DFT results

clean Cu(111) compared with amorphous TiO<sub>2</sub> with an OH density of 4.1 nm⁻², initial uptake of HfCl4 after the inhibitor pyridine (100 Pa; a layer with a one-molecule gap in each cell wherever it stays), partial pressure of the precursor: 10 Pa / transition-state theory on r2SCAN+rVV10 (no better than guessing on published processes) (remark: this method missed its lab check on sticking probabilities; first steps on ideal surfaces, not a film's selectivity; one patch of a glass that a learned potential made; the limits are for a further step that takes 1 s or no time; this approach missed its lab check on selectivity; uptake on Cu(111) is rough; uptake on TiO2 may be too high) / lower limit of log10 of the uptake rate on Cu(111) over that on TiO2 (150 °C): -7.9 / lower limit of log10 of the uptake rate on Cu(111) over that on TiO2 (250 °C): -9.4 / lower limit of log10 of the uptake rate on Cu(111) over that on TiO2 (350 °C): -7.2 / upper limit of log10 of the uptake rate on Cu(111) over that on TiO2 (150 °C): 0.0 / upper limit of log10 of the uptake rate on Cu(111) over that on TiO2 (250 °C): 0.0 / upper limit of log10 of the uptake rate on Cu(111) over that on TiO2 (350 °C): 0.0